DFT results

r2SCAN + spin-orbit coupling gives conduction electrons in Hf₂Ni₂AlSb [I4̄2d] (remark: The undoped crystal's own electrons and holes change the coefficient by 10 μV/K or more up to 10¹⁸ per cm³ at 600 K and up to 10¹⁹ at 900 K, and the second set's often at heavier doping and lower temperature too. Those values hang on the gap, and on giving electrons and holes the same relaxation time. HSE06 gives these bands a gap of 0.59 eV) a highest power factor over relaxation time (300 K) of 14 ×10¹⁰ W/(m K² s), a highest power factor over relaxation time (600 K) of 35 ×10¹⁰ W/(m K² s) and a highest power factor over relaxation time (900 K) of 61 ×10¹⁰ W/(m K² s).